* RbKO2 in C2/c: MACE-MPA-0 (machine-learned potential) bulk modulus 29 GPa
* Na₂Mg₂PSb in P4mm: BLYP (remark: doubtful) mean electronic relative permittivity 8.063, long-wavelength refractive index (mean over directions) 2.840